First-principles data

Calculations on the neutral O interstitial in ZrTa3C4 [No. 166] (pure-element reservoirs, 32-atom supercell) with r2SCAN meta-GGA yield a defect formation energy of 1.35 eV.
With PET-OMAD-S (machine-learned potential), we obtain for neutral antisite Ge on the Si sublattice (site 5 of 7) in GeSi7C7Sn [No. 8] (pure-element reservoirs, 48-atom supercell) a defect formation energy of 1.11 eV.
Calculations on a neutral Sr vacancy in Sr6N2BiSb [Fm-3m] (30-atom cell, from the pure elements) with r2SCAN meta-GGA yield a defect formation energy of 3.59 eV.
With DFT (PBEsol), we obtain for a neutral Bi vacancy in Ti6PdBi [No. 200] (pure-element reservoirs, 32-atom supercell) a defect formation energy of 3.44 eV.
With DFT (PBEsol), we obtain for a neutral Ba interstitial in BaGa3Si [I4mm] (45-atom cell, from the pure elements) a defect formation energy of 3.65 eV.
With r2SCAN+SOC, we obtain for neutral antisite Al on the Ga sublattice (6-fold site) in InGa2Al2N5 [No. 107] (pure-element reservoirs, 50-atom supercell) a defect formation energy of -2.51 eV.
Calculations on a neutral Si vacancy in W2Si [No. 140] (24-atom simulation cell, Si-rich chemical potentials) with HSE06 hybrid DFT (remark: doubtful: it includes the strain energy of another functional's geometry) yield a defect formation energy of 2.15 eV.
With PET-MAD-S 1.6 (machine-learned potential), we obtain for the neutral F interstitial in FrRb2Ag3As2 [No. 166] (pure-element reservoirs, 32-atom supercell) a defect formation energy of -3.46 eV.
With r2SCAN meta-GGA, we obtain for a neutral Sn vacancy in ZrRu2Sn [No. 123] (pure-element reservoirs, 32-atom supercell) (remark: doubtful) a defect formation energy of 3.87 eV.
Calculations on a neutral S vacancy (site 2 of 5) in CdHg3ZnS5 [No. 8] (pure-element reservoirs, 30-atom supercell) with r2SCAN meta-GGA yield a defect formation energy of 1.64 eV.
With PET-OMAD-S (machine-learned potential), we obtain for the neutral H interstitial in Y8SbAs3Te4 [No. 166] (pure-element reservoirs, 32-atom supercell) a defect formation energy of -0.03 eV.
Calculations on neutral antisite As on the Ga sublattice (site 4 of 4) in InGa4NAs4 [No. 8] (pure-element reservoirs, 30-atom supercell) with r2SCAN meta-GGA (remark: doubtful) yield a defect formation energy of 2.60 eV.
Calculations on a neutral Al interstitial in LaIr2Al3 [P6/mmm] (36-atom cell, from the pure elements) with r2SCAN meta-GGA yield a defect formation energy of 2.32 eV.
With r2SCAN meta-GGA, we obtain for a neutral N vacancy (next to 1 Al and 5 Sc) in Sc6AlN7 [No. 148] (pure-element reservoirs, 28-atom supercell) a defect formation energy of 3.81 eV.
Calculations on a neutral Be vacancy in zinc blende BePo (32-atom simulation cell, Be-rich chemical potentials) with r2SCAN+D3(BJ)-ATM yield a defect formation energy of 1.31 eV.
Calculations on a neutral Pb vacancy in Sr2CaPbTe4 [No. 10] (pure-element reservoirs, 32-atom supercell) with SevenNet-l3i5 (machine-learned potential) yield a defect formation energy of 1.41 eV.